Simulation summary

amorphous Nb2O5-Ta2O5-SiO2 (molar ratio 50.9:30.9:18.2) / r²SCAN (remark: a learned potential made the glass) / static dielectric constant ε0: 19.8
amorphous Si0.73C0.2H0.07 (mass density 2.381 g cm⁻³) / r2SCAN+rVV10 (remark: a learned potential made the glass) / E: 138 GPa / mean bond distance: 2.173 Å / formation energy E_f: 0.245 eV atom⁻¹ / hydrostatic pressure: -2.6 GPa
amorphous Te62Se33Ge5 / r2SCAN+rVV10 (remark: a learned potential made the glass) / density: 5.305 g cm⁻³ / E: 18.6 GPa / average number of nearest neighbors per atom: 2.29 / mean bond distance: 2.665 Å / formation energy E_f: 0.0699 eV atom⁻¹
amorphous La2O3-SiO2 (molar ratio 41.8:58.2) / HSE06 (remark: a learned potential made the glass) / theoretical E_gap (incl. tail states): 5.45 eV
amorphous As45Se39Ga16 / r2SCAN+rVV10 (remark: a learned potential made the glass) / density: 4.680 g cm⁻³ / E: 25.5 GPa / average number of nearest neighbors per atom: 2.93 / mean bond distance: 2.454 Å / formation energy E_f: -0.187 eV atom⁻¹
amorphous La2O3-HfO2-Al2O3 (molar ratio 27.6:50.7:21.6) / r2SCAN+rVV10 (remark: a learned potential made the glass) / density: 6.531 g cm⁻³ / E: 106 GPa / average coordination number of the cations: 5.89 / mean bond distance: 2.204 Å / formation energy E_f: -3.61 eV atom⁻¹
amorphous In2O3-Ga2O3-ZnO-SnO2 (molar ratio 41.9:13.2:26.4:18.6) / r2SCAN with HSE06's shift (remark: a learned potential made the glass) / refractive index at 633 nm: 2.087
amorphous Si42Ti32Ge26 oxide / r²SCAN (remark: a learned potential made the glass) / static dielectric constant ε0: 7.63
amorphous TiO2-Ta2O5 (molar ratio 78:22) / r2SCAN+rVV10 (remark: a learned potential made the glass) / density: 5.620 g cm⁻³ / E: 107 GPa / average coordination number of the cations: 5.71 / mean bond distance: 1.953 Å / formation energy E_f: -3.18 eV atom⁻¹
amorphous HfO2-Sc2O3 (molar ratio 83:17) / r²SCAN (remark: a learned potential made the glass) / static dielectric constant ε0: 21.2
amorphous Si0.68Ca0.32O1.26N0.28 / r2SCAN with HSE06's shift (remark: a learned potential made the glass) / theoretical Tauc gap energy ET: 5.70 eV / refractive index at 633 nm: 1.671
amorphous ZnO-GeO2-In2O3-Ga2O3 (molar ratio 52.6:30.4:10.5:6.4) / r2SCAN+rVV10 (remark: a learned potential made the glass) / density: 5.430 g cm⁻³ / E: 85.0 GPa / average coordination number of the cations: 4.59 / mean bond distance: 1.967 Å / formation energy E_f: -1.72 eV atom⁻¹
amorphous Si54N25H21 at 2.555 g/cm³ / r²SCAN (remark: a learned potential made the glass) / static dielectric constant ε0: 12.2
amorphous HfO2-Al2O3-SiO2 (molar ratio 50.9:18.3:30.8) / r2SCAN+rVV10 (remark: a learned potential made the glass) / density: 5.755 g cm⁻³ / E: 113 GPa / average coordination number of the cations: 5.11 / mean bond distance: 1.926 Å / formation energy E_f: -3.35 eV atom⁻¹
amorphous SiO1.71N0.19 / HSE06 (remark: a learned potential made the glass) / theoretical E_gap (incl. tail states): 5.51 eV
amorphous HfO2-SiO2-Al2O3 (molar ratio 67.4:27.4:5.3) / r2SCAN+rVV10 (remark: a learned potential made the glass) / density: 7.045 g cm⁻³ / E: 125 GPa / average coordination number of the cations: 5.56 / mean bond distance: 1.988 Å / formation energy E_f: -3.46 eV atom⁻¹
amorphous Al0.6Sr0.26B0.14O1.27N0.07 / r2SCAN+rVV10 (remark: a learned potential made the glass) / mean bond distance: 2.059 Å / formation energy E_f: -3.06 eV atom⁻¹
amorphous S58Se24Ge18 / r2SCAN with HSE06's shift (remark: a learned potential made the glass) / refractive index at 1550 nm: 2.225
amorphous Zr0.63Hf0.25Lu0.12O0.78N0.78 / r2SCAN+rVV10 (remark: a learned potential made the glass) / density: 7.227 g cm⁻³ / E: 155 GPa / average coordination number of the cations: 5.88 / mean bond distance: 2.168 Å / formation energy E_f: -2.66 eV atom⁻¹
amorphous Hf0.78Y0.22O0.81N0.72 / r²SCAN (remark: a learned potential made the glass) / static dielectric constant ε0: 21.7
amorphous Se57Ge17Si14Te12 / r2SCAN+rVV10 (remark: a learned potential made the glass) / density: 3.979 g cm⁻³ / E: 14.9 GPa / average number of nearest neighbors per atom: 2.61 / mean bond distance: 2.382 Å / formation energy E_f: -0.246 eV atom⁻¹
amorphous Hf31Zr29La21Ti19 oxide / r²SCAN (remark: a learned potential made the glass) / static dielectric constant ε0: 23.5
amorphous Zr0.55Hf0.45O2 / r²SCAN (remark: a learned potential made the glass) / static dielectric constant ε0: 20.6
amorphous Si0.65Al0.35O0.68N0.76 / r2SCAN+rVV10 (remark: a learned potential made the glass) / density: 2.867 g cm⁻³ / E: 169 GPa / average coordination number of the cations: 4.06 / mean bond distance: 1.748 Å / formation energy E_f: -1.96 eV atom⁻¹